Calculated properties

r2SCAN+rVV10 run on alpha-quartz SiO2 in P3221 (remark: doubtful: it includes the strain energy of another functional's geometry) finished: relative total energy (C2221 phase taken as zero) = -21.35 meV atom⁻¹